Calculated properties

CH₂C(CH)O(a) → CHC(CH)O(a) + H(a) on the Ru(101̄5) facet was studied in harmonic transition-state theory on rev-vdW-DF2 (remark: this method missed its lab check on barriers), where its log₁₀ of the forward rate constant k_f (s⁻¹) at 200 °C equals 5.9, its log₁₀ of the forward rate constant k_f (s⁻¹) at 300 °C equals 7.2, its log₁₀ of the forward rate constant k_f (s⁻¹) at 400 °C equals 8.1 and its log10 of the reverse rate coefficient in s⁻¹ per surface site at 300 °C, for unit coverages of the reacting species equals 6.9. the surface reaction MoO₂Cl₂_ads → MoO₂Cl_ads + Cl_ads on Mo(110) with 8.0 × 10¹⁴ cm⁻² of preadsorbed Cl (1.12 nm² surface supercell) was studied in harmonic transition-state theory on r2SCAN+rVV10//rev-vdW-DF2 (remark: the same calculation in rev-vdW-DF2 missed its lab check on clean surfaces' barriers; the layer rearranges into a higher form than its reference, and a lower one may exist; may be too fast, as any rise to the separated fragments isn't counted), where its log₁₀ of the forward rate constant k_f (s⁻¹) at 200 °C equals 7.3, its log₁₀ of the forward rate constant k_f (s⁻¹) at 300 °C equals 8.2, its log₁₀ of the forward rate constant k_f (s⁻¹) at 400 °C equals 8.9 and its log10 of the reactive uptake coefficient at 300 °C, excluding site blocking by the layer equals 0.0.